Calculated properties

Task: estimate the rSCAN result for Zr2Sb2S (space group I4/mmm).
Answer: formation energy -0.6 eV/atom

Q: What does GGA-PBEsol give for GaSrB2S2O4 (space group #2)?
A: The formation energy is -1.8 eV/atom.